Crystal, Symmetry, System, Theory, Remark, Surface energy per unit area [J/m2], lab value
HfAgRbTe₃(0 1 0), No. 11, film thickness 12.5 Å, PW91, doubtful: it includes the strain energy of another functional's geometry, 0.23, -
monoclinic copper(II) fluoride(0 1 0), -, film thickness 9.3 Å, DFT-PBE, doubtful, 0.55, -
TlAuSe₂(1 0 0), No. 119, film thickness 3.7 Å, PET-MAD-S 1.6 (machine-learned potential), -, 0.21, -
ZrPtGe2, Pmn21, "(100) surface, 6.1 Å film", PET-OMat-S (machine-learned potential), -, 1.13, -
orthorhombic tridymite (SiO2), C2221, "(110) surface, 4.4 Å film", DFT (LDA), doubtful: it includes the strain energy of another functional's geometry, 0.66, "SiO2 (amorphous): mean surface energy 0.259 J/m² (296 K, surface enthalpy, dried precipitated silica gel, heat of solution calorimetry)"
alpha-molybdenum disilicide(0 0 1), No. 139, film thickness 3.9 Å, DFT-PBEsol, -, 2.59, -
ZnAgPt₂(1 1 0), No. 123, film thickness 4.0 Å, DFT-PBE, -, 1.42, -
Al₅Ag(1 0 0), No. 12, film thickness 7.0 Å, DFT-PBEsol, -, 0.95, -
ordered Ge₀.₅Si₀.₅O₂(1 1 0), No. 20, film thickness 15.2 Å, SevenNet-l3i5 (machine-learned potential), -, 0.89, -
PbSO3, P21/m, "(010) surface, 10.6 Å film", MACE-MPA-0 (machine-learned potential), -, 0.23, -
rock-salt tin arsenide(0 0 1), -, film thickness 8.6 Å, SevenNet-0 (machine-learned potential), -, 0.21, -
NbTiO₄(0 1 0), No. 65, film thickness 6.8 Å, DFT-PBE, -, 0.46, -